Calculated properties

We ran r²SCAN on a neutral Pd-site vacancy (next to 3 Al, 1 In and 9 Pd) in Al<sub>2</sub>InPd<sub>8</sub> in P-1 (calculated in a cell of 33 atoms) and found that its density of electronic states g(E) within roughly 0.4 eV on either side of the Fermi level is 0.367 states/eV per atom. We ran HSE06 on neutral interstitial Si in Al<sub>3</sub>AuY<sub>3</sub>Si<sub>2</sub> in P31m (calculated in a cell of 27 atoms) and found that its density of electronic states g(E) within roughly 0.4 eV on either side of the Fermi level is 0.319 states/eV per atom. When Ga<sub>2</sub>ZnCo<sub>3</sub> in P4/mmm is calculated with r²SCAN, the density of electronic states g(E) within roughly 0.4 eV on either side of the Fermi level is 0.447 states/eV per atom, the Hill-averaged shear modulus G<sub>H</sub> is 103.0 GPa, the Young's modulus (Voigt–Reuss–Hill average) is 263.1 GPa, the C<sub>11</sub> is 289.4 GPa, the C<sub>12</sub> is 152.0 GPa and the C<sub>13</sub> is 148.9 GPa. When Ni<sub>5</sub>Ge<sub>3</sub> in P6<sub>3</sub>/mcm is calculated with MS-B86bl, the density of electronic states g(E) within roughly 0.4 eV on either side of the Fermi level is 0.395 states/eV per atom. When Pt incorporated on the Ir sublattice in calcium iridate (CaIrO<sub>3</sub>) in P6<sub>3</sub>22 (1 in every 6 substituted) is calculated with MS0, the density of electronic states g(E) within roughly 0.4 eV on either side of the Fermi level is 0.317 states/eV per atom. We ran r2SCAN+rVV10 on a neutral H interstitial in Ba3Mg2Al7 in C2/m (36-atom cell) and found that its density of electronic states g(E) within roughly 0.4 eV on either side of the Fermi level is 0.405 states/eV per atom. We ran SOGGA on Ge incorporated on the Si sublattice in ZnSrSi in P6<sub>3</sub>/mmc (1 in every 8 substituted) and found that its density of electronic states g(E) within roughly 0.4 eV on either side of the Fermi level is 0.303 states/eV per atom. When L12 TiCo3 in Pm-3m is calculated with WC, the density of electronic states g(E) within roughly 0.4 eV on either side of the Fermi level is 1.295 states/eV per atom, the spin polarization P close to the Fermi level is -41.01 % and the largest local magnetic moment (spin contribution) is 0.892 Bohr magnetons. When Te incorporated on the Se sublattice (site 2 of 2) in Ba<sub>4</sub>Se<sub>2</sub>IBr in P2/m (1 in every 8 substituted) is calculated with r2SCAN+D3(BJ)-ATM, the density of electronic states g(E) within roughly 0.4 eV on either side of the Fermi level is 0.439 states/eV per atom. We ran HSE06 on Sc incorporated on the Ta sublattice (next to 3 Au, 1 Ta and 12 V) in AuV<sub>8</sub>Ta<sub>3</sub> in P3m1 (x_Sc = 16.7%) and found that its density of electronic states g(E) within roughly 0.4 eV on either side of the Fermi level is 0.655 states/eV per atom. When Fe incorporated on the vanadium sublattice (4-fold site) in V<sub>3</sub>C<sub>2</sub> in Cmcm (1 in every 18 substituted) is calculated with PBEsol, the density of electronic states g(E) within roughly 0.4 eV on either side of the Fermi level is 0.587 states/eV per atom. When Sn incorporated on the In sublattice in InPd<sub>9</sub>Mg<sub>2</sub> in P4/mmm (1 in every 4 substituted) is calculated with r²SCAN, the density of electronic states g(E) within roughly 0.4 eV on either side of the Fermi level is 0.780 states/eV per atom. We ran r²SCAN on a neutral Ta vacancy (site 2 of 2) in ZrTa3C4 in R-3m (32-atom cell) and found that its density of electronic states g(E) within roughly 0.4 eV on either side of the Fermi level is 0.234 states/eV per atom. We ran r2SCAN+SOC on W incorporated on the Sc sublattice in NbScC<sub>2</sub> in P6<sub>3</sub>/mmc (1 in every 8 substituted) and found that its density of electronic states g(E) within roughly 0.4 eV on either side of the Fermi level is 0.337 states/eV per atom. We ran BEEF-vdW on GaAl<sub>3</sub>Pt<sub>12</sub> in P-42m and found that its density of electronic states g(E) within roughly 0.4 eV on either side of the Fermi level is 0.528 states/eV per atom. When Be incorporated on the Sn sublattice in L12 SnPt<sub>3</sub> in Pm-3m (1 in every 8 substituted) is calculated with OFR2, the density of electronic states g(E) within roughly 0.4 eV on either side of the Fermi level is 0.409 states/eV per atom. We ran HISS on Fe incorporated on the Si sublattice in dicobalt silicide (Co<sub>2</sub>Si) in Pnma (1 in every 8 substituted) and found that its density of electronic states g(E) within roughly 0.4 eV on either side of the Fermi level is 0.168 states/eV per atom, its spin polarization P close to the Fermi level is 17.89 %, its net spin magnetic moment per cell is 25.1 Bohr magnetons and its largest local magnetic moment (spin contribution) is 3.320 Bohr magnetons. When Ga<sub>2</sub>V<sub>3</sub>TaC<sub>2</sub> in P3m1 is calculated with PBEsol, the density of electronic states g(E) within roughly 0.4 eV on either side of the Fermi level is 0.532 states/eV per atom, the Hill-averaged shear modulus G<sub>H</sub> is 128.8 GPa, the Young's modulus (Voigt–Reuss–Hill average) is 315.8 GPa, the C<sub>11</sub> is 352.8 GPa, the C<sub>12</sub> is 90.18 GPa and the C<sub>13</sub> is 131.8 GPa. We ran LDA on Ba2LaN2 in C2/m and found that its density of electronic states g(E) within roughly 0.4 eV on either side of the Fermi level is 0.353 states/eV per atom. When AlB2-type NbB2 in P6/mmm is calculated with HSE06, the density of electronic states g(E) within roughly 0.4 eV on either side of the Fermi level is 0.280 states/eV per atom. When Gd substituting for Y (site 1 of 2) in YSi3 in I4/mmm (1 in 8) is calculated with r²SCAN, the density of electronic states g(E) within roughly 0.4 eV on either side of the Fermi level is 0.337 states/eV per atom, the spin polarization P close to the Fermi level is -0.72 %, the net spin magnetic moment per cell is 6.916 Bohr magnetons and the largest local magnetic moment (spin contribution) is 7.035 Bohr magnetons. We ran r2SCAN-L on Ag<sub>3</sub>GeS<sub>4</sub> in I-42m and found that its density of electronic states g(E) within roughly 0.4 eV on either side of the Fermi level is 0.554 states/eV per atom. We ran rVV10 on Al incorporated on the Si sublattice (site 4 of 5) in Sn<sub>5</sub>Ge<sub>2</sub>Si<sub>5</sub> in Pm (x_Al = 20%) and found that its density of electronic states g(E) within roughly 0.4 eV on either side of the Fermi level is 0.183 states/eV per atom. When a neutral Sb-site vacancy (next to 4 Sc, 4 Y and 1 Zr) in ZrSc<sub>2</sub>YSb<sub>2</sub> in I4mm (calculated in a cell of 30 atoms) is calculated with PBEsol, the density of electronic states g(E) within roughly 0.4 eV on either side of the Fermi level is 1.100 states/eV per atom. We ran PBEsol on a neutral Mg-site vacancy in In<sub>8</sub>Mg<sub>4</sub>Ba in C2/m (calculated in a cell of 26 atoms) and found that its density of electronic states g(E) within roughly 0.4 eV on either side of the Fermi level is 0.437 states/eV per atom. We ran OFR2 on Ca9Ag18Cd2Ga16 in C2/m (far pair) and found that its density of electronic states g(E) within roughly 0.4 eV on either side of the Fermi level is 0.478 states/eV per atom. We ran PBEsol on Sb incorporated on the Ti sublattice in L12 Pd<sub>3</sub>Ti (1 in every 8 substituted) (remark: doubtful: the average over energy may be far from the value at the Fermi level itself, and can even change the other way) and found that its density of electronic states g(E) within roughly 0.4 eV on either side of the Fermi level is 0.531 states/eV per atom. When Sn<sub>2</sub>InCu in P4/mmm is calculated with r2SCAN+D3(BJ), the density of electronic states g(E) within roughly 0.4 eV on either side of the Fermi level is 0.374 states/eV per atom. When Bi substituting for Si in Ta4SiSe8 in F-43m (1 in 4) is calculated with HSE06, the density of electronic states g(E) within roughly 0.4 eV on either side of the Fermi level is 0.453 states/eV per atom. When Sn incorporated on the In sublattice in InSrB<sub>2</sub>O<sub>6</sub> in R-3 (1 in every 4 substituted) is calculated with vdW-DF-C09, the density of electronic states g(E) within roughly 0.4 eV on either side of the Fermi level is 0.444 states/eV per atom. When ScV3B8 in P6/mmm is calculated with vdW-DF3-opt1, the density of electronic states g(E) within roughly 0.4 eV on either side of the Fermi level is 0.309 states/eV per atom. We ran PBEsol on CoNbGe in Pnma and found that its density of electronic states g(E) within roughly 0.4 eV on either side of the Fermi level is 0.611 states/eV per atom.